Calculations on the Pt$_{6}$Ni$_{5}$Si(010) surface in Cmmm (17.3 Å thick) with PET-OMat-S (machine-learned potential) yield a γ$_{surf}$ of 2.1 J/m². Calculations on the D019 Co$_{3}$Pt(0001) surface (4.1 Å thick) with HSE06 (remark: doubtful: it includes the strain energy of another functional's geometry) yield a γ$_{surf}$ of 1.5 J/m².